Computed values

V2CrFe(110) surface (P4/mmm), 8.1 Å thick; PBEsol (remark: doubtful); density of states within about 0.2 eV of the Fermi energy: 1.162 states/eV per atom
Pt3Se4Te2 (C2/m), (010) surface, 5.8 Å film; PBE; density of states within about 0.2 eV of the Fermi energy: 0.613 states/eV per atom
PbGe2C(11-20) surface (P-6m2), 3.9 Å thick; LDA; density of states within about 0.2 eV of the Fermi energy: 0.553 states/eV per atom
Nb2CSb MAX phase(11-20) surface (P63/mmc), 8.3 Å thick; r2SCAN+SOC; density of states within about 0.2 eV of the Fermi energy: 0.577 states/eV per atom
Ti4AgCu (P4/mmm), (110) surface, 8.2 Å film; r2SCAN; density of states within about 0.2 eV of the Fermi energy: 1.338 states/eV per atom
VSe2 (vanadium diselenide) (P-3m1); rev-vdW-DF2 (remark: not the ground state); density of states within about 0.2 eV of the Fermi energy: 0.757 states/eV per atom; average Fermi velocity: 3.118 10⁵ m/s; spin polarisation of the electronic states near the Fermi level: 0.70 %; maximum atom-resolved spin moment: 0.263 μ_B
4H-silver(0001) surface (P63/mmc), 16.3 Å thick; revPBE; density of states within about 0.2 eV of the Fermi energy: 0.286 states/eV per atom
hcp ruthenium(10-10) surface (P63/mmc), 9.4 Å thick; PBE; density of states within about 0.2 eV of the Fermi energy: 1.385 states/eV per atom
ordered Ga0.5Al0.5(100) surface (Aem2), 18.3 Å thick; PBE (remark: doubtful); density of states within about 0.2 eV of the Fermi energy: 0.198 states/eV per atom
fcc palladium(111) surface, 13.4 Å thick; RPBE; density of states within about 0.2 eV of the Fermi energy: 2.214 states/eV per atom
TiPdSi2 (Pmc21), (010) surface, 14.3 Å film; LDA; density of states within about 0.2 eV of the Fermi energy: 0.600 states/eV per atom
C49 TiSi2 (Cmcm), (001) surface, 5.3 Å film; PBE; density of states within about 0.2 eV of the Fermi energy: 0.451 states/eV per atom
TiNbO4(100) surface (I-4m2), 7.9 Å thick; PBE (remark: doubtful); density of states within about 0.2 eV of the Fermi energy: 0.274 states/eV per atom
MnPdGe, slab model of the (10-10) surface, thickness ≈ 10 Å; RPBE; density of states within about 0.2 eV of the Fermi energy: 0.416 states/eV per atom; spin polarisation of the electronic states near the Fermi level: -34.69 %; maximum atom-resolved spin moment: 3.564 μ_B
IrCu2Al3 (Cmmm), (100) surface, 8.4 Å film; r2SCAN; density of states within about 0.2 eV of the Fermi energy: 0.254 states/eV per atom
Ta2VC3 (P-3m1); vdW-DF-C09; density of states within about 0.2 eV of the Fermi energy: 0.400 states/eV per atom
ordered Hf0.4Zr0.2Ti0.4N(010) surface (Imm2), 6.6 Å thick; PBEsol; density of states within about 0.2 eV of the Fermi energy: 0.393 states/eV per atom
WMo2CrN4 (P-3m1); r2SCAN; density of states within about 0.2 eV of the Fermi energy: 0.430 states/eV per atom
WTaSi4 (Cmmm); PBE; density of states within about 0.2 eV of the Fermi energy: 0.238 states/eV per atom
HfWN2(11-20) surface (P-6m2), 4.4 Å thick; revPBE; density of states within about 0.2 eV of the Fermi energy: 0.785 states/eV per atom
Cu3Sn (P63/mmc), (0001) surface, 8.5 Å film; r2SCAN; density of states within about 0.2 eV of the Fermi energy: 0.270 states/eV per atom
TiSi (titanium monosilicide) (Cmmm), (100) facet, 10.8 Å thick; PBEsol (remark: doubtful); density of states within about 0.2 eV of the Fermi energy: 0.641 states/eV per atom
Ni3Sn(100) surface (Pmmn), 8.4 Å thick; PBEsol (remark: doubtful); density of states within about 0.2 eV of the Fermi energy: 0.948 states/eV per atom
Hf2CN(10-10) surface (P-3m1), 5.5 Å thick; PBE; density of states within about 0.2 eV of the Fermi energy: 0.735 states/eV per atom
Mn3Sn(0001) surface (P63/mmc), 4.2 Å thick; PBEsol; density of states within about 0.2 eV of the Fermi energy: 1.405 states/eV per atom; spin polarisation of the electronic states near the Fermi level: 8.34 %; maximum atom-resolved spin moment: 2.530 μ_B
FeNiB(010) surface (Ima2), 10.0 Å thick; PBEsol; density of states within about 0.2 eV of the Fermi energy: 0.790 states/eV per atom; spin polarisation of the electronic states near the Fermi level: -45.83 %; maximum atom-resolved spin moment: 2.585 μ_B
PtCoO2(11-20) surface (R-3m), 8.6 Å thick; PBE; density of states within about 0.2 eV of the Fermi energy: 0.558 states/eV per atom
AlCu(11-20) surface (R-3m), 6.9 Å thick; PBEsol (remark: doubtful); density of states within about 0.2 eV of the Fermi energy: 0.352 states/eV per atom
tetrataenite (NiFe), (110) facet, 5.2 Å thick; PBEsol; density of states within about 0.2 eV of the Fermi energy: 1.028 states/eV per atom; spin polarisation of the electronic states near the Fermi level: -57.96 %; maximum atom-resolved spin moment: 2.923 μ_B
B2CTe (P3m1), ultrathin sheet, 2-layer slab; vdW-DF2 (remark: doubtful: differences from other cells or methods may come from unequal k-meshes, smearings or other settings); density of states within about 0.2 eV of the Fermi energy: 0.241 states/eV per atom
ZrTiSi2 (Pmn21), (010) surface, 20.3 Å film; PW91; density of states within about 0.2 eV of the Fermi energy: 0.492 states/eV per atom
hcp Tc (P63/mmc), (10-10) surface, 14.1 Å film; r2SCAN+rVV10 (remark: doubtful); density of states within about 0.2 eV of the Fermi energy: 0.993 states/eV per atom